O interstitial in amorphous In-Zn-O (In:Zn = 1:3), at a site where it rests at charge 0 as a peroxide ion, with O bonded to Zn at 2.07 Å, In at 2.28 Å, In at 2.41 Å, and O bonded to Zn at 2.05 Å, Zn at 2.10 Å, In at 2.22 Å / HSE06 (relaxed in HSE06) (remark: a learned potential made the glass; not checked against measurements, and a related check on crystals missed; one site in one model) / charge-state transition level (−/2−) under the CBM 0.80 eV / charge-state transition level (−/2−) referenced to the VBM 1.22 eV
F_O in amorphous In-Ga-Zn-O (In:Ga:Zn = 1:1:4), at an O site with original bond lengths of 1.85 and 1.85 Å (Ga–O) and 1.92 Å (Zn–O) / DD-PBE0 (remark: a learned potential made the glass; not checked against measurements; one site in one model; the ion has left its site, so it's more like an interstitial near a neutral vacancy; includes a lasting rearrangement of the glass) / charge-state transition level (+/−) under the CBM -0.14 eV
hydrogen interstitial (H_i) in a-In-Ga-Zn-O with In:Ga:Zn = 2:1:1, averaged across samples / hybrid DFT (HSE06) (remark: a learned potential made the glass; not checked against measurements; the RPA puts such levels lower in energy) / depth of the (+1/-1) level below the conduction band edge with each charge state at its most stable site and only the hydride counted at -1 -1.02 eV
nitrogen incorporated in place of oxygen in the amorphous InGaZnO4 network, site-averaged (n = 3), host O bonded to 3 In and 1 Ga before substitution / hybrid DFT (HSE06) (remark: a learned potential made the glass; not checked against measurements, and a related check on crystals missed; a single hole may be bound too weakly) / charge-state transition level (+/0) under the CBM 0.91 eV / charge-state transition level (0/−) under the CBM 1.10 eV / charge-state transition level (+/0) referenced to the VBM 1.63 eV / charge-state transition level (0/−) referenced to the VBM 1.43 eV
F on O's site in amorphous In-Ga-Zn oxide (In:Ga:Zn = 3:1:1), at an O site originally bonded to Zn at 1.92 Å, In at 2.06 Å, In at 2.08 Å / hybrid DFT (HSE06) (remark: a learned potential made the glass; not checked against measurements; one site in one model; the ion has left its site, so it's more like an interstitial near a neutral vacancy) / charge-state transition level (+/−) under the CBM -0.53 eV
oxygen interstitial (O_i) in a-In-Ga-Zn-O with In:Ga:Zn = 4:1:1, site forming a peroxide in charge state 0, one O bonded to Zn (2.01 Å) and two In (2.21 and 2.65 Å), the other to two In (2.20 and 2.26 Å) / HSE06 (relaxed in HSE06) (remark: a learned potential made the glass; not checked against measurements, and a related check on crystals missed; the RPA puts such levels lower in energy; one site in one model; includes a lasting rearrangement of the glass) / charge-state transition level (0/2−) under the CBM 0.35 eV
N_O in amorphous In-Ga-Zn-O (In:Ga:Zn = 5:1:3), O site, original bond lengths 1.88 Å (Ga) and 2.16, 2.18, 2.23 Å (In) / DD-PBE0 (remark: a learned potential made the glass; not checked against measurements, and a related check on crystals missed; one site in one model) / charge-state transition level (+/−) under the CBM 0.76 eV / charge-state transition level (+/−) referenced to the VBM 2.02 eV
F on O's site in amorphous In-Ga-Zn oxide (In:Ga:Zn = 2:1:3), at an O site originally bonded to Zn at 1.85 Å, Zn at 2.10 Å, In at 2.15 Å / DFT (r2SCAN) (remark: a learned potential made the glass; not checked against measurements; one site in one model; in a larger cell the conduction band may take its electrons; includes a lasting rearrangement of the glass) / charge-state transition level (+/−) under the CBM -1.40 eV